Task: estimate the DFT (r2SCAN) result for NbTa2CN2 (Amm2).
Answer: average DOS within approximately ±0.4 eV of the Fermi level 0.229 states/eV per atom

Q: What does DFT (PBE) give for SnPdCuAg (Pmn21)?
A: The average DOS within approximately ±0.4 eV of the Fermi level is 0.354 states/eV per atom.